DFT results

With r2SCAN + spin-orbit coupling, we obtain for SrPdSn3 [I4mm] (relaxed using the r2SCAN functional) a mean Fermi velocity of 8.16 ×10⁵ m/s. With r2SCAN meta-GGA, we obtain for a complex of O-site F and interstitial F in alpha-quartz SiO2 (charge 0, C1 symmetry, local vibrational mode: the highest of 2, mainly a stretch of Si-F, in a phonon gap) a share of the mode's kinetic energy (on the defect's F with the shorter distance to its nearest Si) of 0.41, a share of the mode's kinetic energy (on a Si 1.58 Å from the defect's F) of 0.34, a share of the mode's kinetic energy (on the defect's F with the longer distance to its nearest Si) of 0.08, a share of the mode's kinetic energy (on a Si 1.59 Å from the defect's F) of 0.07 and an angle of the motion from the c axis (for the defect's F with the shorter distance to its nearest Si) of 61 degrees. With ωB97M-V//ωB97X-D3(BJ), we obtain for the ligand-exchange reaction TiI4 + Al(N(CH3)2)3 → Ti(N(CH3)2)I3 + Al(N(CH3)2)2I in the gas phase (remark: not checked against measurements) a reaction enthalpy at 298 K of -57.1 kJ/mol, a Gibbs energy of reaction at 100 °C and 1 bar of -71.8 kJ/mol, a Gibbs energy of reaction at 200 °C and 1 bar of -75.8 kJ/mol, a Gibbs energy of reaction at 300 °C and 1 bar of -79.8 kJ/mol and a Gibbs energy of reaction at 400 °C and 1 bar of -83.8 kJ/mol. Calculations on the cleavage of the Ge–H bond in the SiGe cluster model Ge(SiH3)(OH)2–H by HF in aqueous solution (direct mechanism with no adduct intermediate, 3 additional explicit waters, etchant concentration 1 mol/L) with PBE0-D3(BJ)/SMD//B3LYP-D4 (remark: this method missed its lab check; a lower path may exist; ωB97M-V's barriers for Ge and SiGe are far above those from measured etch rates) yield a Gibbs energy barrier at 25 °C (largest rise from the reactants or any minimum reached first) of 106.0 kJ/mol and a log10 of the Eyring rate per bond in s⁻¹ (25 °C, 1 mol/L of etchant) of -5.8. Calculations on dissociative electron ionisation of an isolated CrO2Cl2 molecule giving neutral CrO2Cl, Cl⁺ and 2 outgoing electrons with r2SCAN-D4//ωB97X-D3(BJ) (remark: not checked against measurements; the double hybrid and the other functionals disagree) yield a thermochemical threshold energy at 0 K of 16.44 eV. With r2SCAN+rVV10, we obtain for a C atom (in C3H8N; bonded to 3 H and C) of the adsorbed product of the step Hf(NEtMe)4 → Hf(NEtMe)3* + NEtMe* on clean TiN(100) surface (θ = 0.86 nm⁻²) (remark: the product may have lower forms) a shortest bond length C-H of 1.09 Å, a longest bond length C-H of 1.10 Å, a bond length C-C of 1.53 Å and a height above the adsorbate-free surface's top heavy atom of 3.2 Å. Calculations on cleavage of the GeH–SiH3 bond in gas-phase GeH(SiH3) with r2SCAN-D4//ωB97X-D3(BJ) (remark: not checked against measurements) yield a bond dissociation energy at 0 K of 2.31 eV. Calculations on Si-site Au in zinc-blende SiC with r2SCAN with HSE06 band edges (remark: spin-orbit coupling matters here, and is left out; less sure for a partly filled d or f shell) yield a transition level above valence band (+1/0) of 0.83 eV, a transition level below conduction band (+1/0) of 1.40 eV, a transition level above valence band (0/-1) of 1.84 eV and a transition level below conduction band (0/-1) of 0.38 eV. With LDA on rescaled PBEsol geometries, we obtain for the open [11-2] step on the (111) surface of CoSi2 (CaF2 structure, single-trilayer step on unreconstructed (375) vicinal, complete Si/Co/Si terraces of width 9.4 Å, next-to-lowest-energy PBEsol edge termination at the center of the chemical potential window, 5-coordinate Si as its least coordinated site, stoichiometry preserved) (remark: the same calculation in r2SCAN+rVV10 missed its lab check) a step formation energy per period of 1943 meV and a step formation energy per length of 300.0 meV/Å. With HSE06 hybrid DFT, we obtain for Ga-site Mn in CuAu-I ordered InGaAs2 [P-4m2] (ordered alloy, ground-state structure in each charge state) (remark: not checked against measurements) a lowest principal value of the elastic dipole (positive if it expands the crystal) (charge -1, Fermi level at the valence band top) of 1.5 eV, a middle principal value of the elastic dipole (positive if it expands the crystal) (charge -1, Fermi level at the valence band top) of 1.5 eV and a highest principal value of the elastic dipole (positive if it expands the crystal) (charge -1, Fermi level at the valence band top) of 2.9 eV. With r2SCAN+rVV10, we obtain for the reaction Si-H* + SiH2Cl2 → Si-Cl* + SiH3Cl on dimerized (100) face of Si0.5Ge0.5 (2×1 reconstruction, every dimer atom singly H-terminated) (1.22 nm² supercell) (remark: one random arrangement of the alloy) a length of the new Si-Cl bond in the product of 2.08 Å. With PBE0-D3(BJ)//ωB97X-D3(BJ), we obtain for dissociative electron ionisation of an isolated SiI4 molecule giving neutral SiI3, I⁺ and 2 outgoing electrons (remark: not checked against measurements) a thermochemical threshold energy at 0 K of 13.14 eV. With HSE06 + one-dimensional multiphonon theory, we obtain for an O vacancy in ferroelectric orthorhombic HfO2 (oxygen site having 4 hafnium neighbours, mean distance 2.18 Å, excess of spin-up over spin-down worth 0 μB at charge 0 and 1 μB at charge -1) (remark: such values missed their lab check badly, and real capture can be far faster) a direct multiphonon capture cross-section at 300 K (electron capture at charge 0) of 9.8e-15 cm², a direct multiphonon capture cross-section at 150 K (electron capture at charge 0) of 1.6e-14 cm², a direct multiphonon capture cross-section at 450 K (electron capture at charge 0) of 7.1e-15 cm², a direct multiphonon capture coefficient at 300 K (electron capture at charge 0) of 8.3e-08 cm³/s and an activation energy of the capture cross-section near 300 K (electron capture at charge 0) of -0.02 eV. Calculations on wurtzite Al0.75Sc0.25N doped with 2.08% Gd on the cation sites (σ = 0, monodomain, single SQS configuration, Al35Sc12GdN48) with DFT (PBEsol) (remark: not checked against measurements) yield a piezoelectric constant e33 of 2.33 C/m², a piezoelectric constant e31 of -0.73 C/m², a piezoelectric constant e15 of -0.31 C/m² and a piezoelectric constant e31,f of a clamped film of -2.06 C/m². Calculations on PH3 on the (0001) surface of cobalt with rev-vdW-DF2 (remark: some starts fell apart, so it may be short-lived) yield a shortest bond from adsorbate P to surface Co of 2.16 Å and a P-H bond length within the adsorbate of 1.43 Å. Calculations on a complex of Ga-site Mn and a Ga vacancy in GaN (μ_tot(q = -2) = 3 μB, μ_tot(q = -3) = 4 μB) with r2SCAN meta-GGA (remark: this method missed its lab check) yield a transition level above valence band (-2/-3) of 2.17 eV and a transition level below conduction band (-2/-3) of 0.20 eV.